* RuAl (space group Pm-3m), randomly placed Ta atoms on Al sites, 11.8 per 100 lattice sites, or 24% of the Al sites: PBEsol shortest distance from Ta to the nearest Ta 3.04 Å, shortest distance from Ta to the nearest Al 2.89 Å, shortest distance from Ta to the nearest Ru 2.54 Å, shortest distance from Al to the nearest Al 2.92 Å, shortest distance from Al to the nearest Ru 2.56 Å, shortest distance from Ru to the nearest Ru 2.91 Å